Simulation summary

Within PBEsol, a two-dimensional (2D) nanosheet of Ge2TeSSe2 (remark: doubtful: it includes the strain energy of another functional's geometry) is found to have a mixing energy relative to isostructural GeSSe and GeTeSe sheets of 12.45 meV atom⁻¹.